Simulation summary

* ZnAs2 [P-3m1]: DFT (r2SCAN) unit-cell edge length a 3.671 angstrom, cell length c 4.860 angstrom, ρ 6.300 g/cm³, nearest-neighbor distance averaged over all atoms 2.644 angstrom, mean Zn–neighbor distance (6 nearest neighbors) 2.693 angstrom [lab value: ZnAs2 (monoclinic, P21/c): density = 4.94 g/cm³]
* GeSiW₂ [Cmmm, #65]: hybrid DFT (HSE06) DOS within ~0.2 eV of EF 0.539 states/eV per atom, average electron speed at the Fermi level 8.049 10⁵ m/s
* AlO₄P [P2₁, #4], -2.4% (001) biaxial strain: HISS (remark: without LO-TO splitting) highest optical phonon frequency at Γ 1309 1/cm
* Br₆CaIn₂Pb [R3, #146], ε_[0001] = +3%, uniaxial: DFT (PBEsol) average volume per atom 35.9 Å^3/atom
* MoTaWZr [P4mm, #99]: r2SCAN+SOC E_f 0.04 eV atom⁻¹
* GaNd₂Ni₂ [Immm, #71]: DFT (r2SCAN) DOS within ~0.2 eV of EF 1.077 states/eV per atom, spin polarisation in the vicinity of the Fermi level 35.71 %, maximum local spin moment 3.202 Bohr magnetons
* YOBr [R-3m]: rVV10 average volume per atom 21.2 Å^3/atom
* Mn4Al3Si [P4/mmm]: MACE-MPA-0 (machine-learned potential) (remark: doubtful: it relaxed to a cell whose proportions differ from the given one's by over 8%) average volume per atom 12.7 Å^3/atom